Computed values

- Ni6CuAg2In3 in P-6m2, no. 187: r2SCAN volume per atom 15.8 A^3/atom
- In4Ga2AsP5 in Cm, no. 8: PBEsol (remark: doubtful: it relaxed to a cell whose proportions differ from the given one's by over 8%) volume per atom 23.9 A^3/atom
- In2AlPAs2 in Imm2, no. 44: PBEsol volume per atom 25.3 A^3/atom
- PtAs in P63/mmc: PET-MAD-S 1.6 (machine-learned potential) volume per atom 17.7 A^3/atom
- SnSi2Ge2 in Cm, no. 8: MACE-MPA-0 (machine-learned potential) volume per atom 24.0 A^3/atom
- GaAlSb2 in R3m: PBE volume per atom 30.1 A^3/atom
- AuCuSn2 in P-3m1, no. 164: PBE volume per atom 21.5 A^3/atom
- Ti2SiO6 in C2, no. 5: rigid-ion Morse (force field) volume per atom 16.6 A^3/atom
- La3SiI5 in P-1, no. 2: PBEsol volume per atom 39.6 A^3/atom
- NbMo in Cmmm, no. 65: PET-OMAD-S (machine-learned potential) volume per atom 16.4 A^3/atom
- FeCu5PtNi in Amm2, no. 38: r2SCAN volume per atom 12.1 A^3/atom
- Li3Si2 in P4/mbm: PBEsol volume per atom 15.3 A^3/atom